| Crystal | Space group | Case | experiment | Method | Remark | Result |
|---|---|---|---|---|---|---|
| TiGeO4 | P21/c | on the lattice of SnGeO4 | - | DFT (PBE) | - | me* 1.40 mₑ |
| BiPF₁₀ | P1̄, No. 2 | (010) in-plane biaxial strain of +3%, no out-of-plane cell relaxation | - | PBE+D3(BJ) | - | me* 1.98 mₑ |
| Ni₄SiPd₃ | Pm, No. 6 | collinear AFM, moments changing sign from one (010) plane to the next | - | DFT (PBEsol) | - | density of states within about 0.2 eV of the Fermi energy 1.300 states/eV per atom; E − E(FM start) 0.61 meV per Ni atom |
| ordered KTa₀.₅Nb₀.₅O₃ | P4/mmm, No. 123 | - | - | DFT (PBE) | doubtful: it includes the strain energy of another functional's geometry | formation energy from the elements -2.58 eV/atom |
| lead hafnium ruthenium oxide Pb₂HfRuO₆ | P4/mmm, No. 123 | at a pressure of 9 GPa | - | r2SCAN meta-GGA | - | density of states within about 0.2 eV of the Fermi energy 0.204 states/eV per atom; spin polarization near the Fermi level -89.96 %; maximum local spin moment 1.105 μ_B |
| LaH₂F | P6/mmm, No. 191 | - | - | SevenNet-0 (machine-learned potential) | - | elastic stiffness coefficient c44 4.88 GPa |
| Si₂CO₂ | I4̄m2, No. 119 | - | - | r²SCAN+rVV10 | - | average volume per atom 10.5 Å³ per atom |
| 4H-SiC | - | -1.5% (0001) biaxial strain | unstrained SiC (4H, P63mc): band gap 3.25 eV (298 K) | GW (G0W0@PBEsol) | - | calculated VBM–CBM gap 2.96 eV |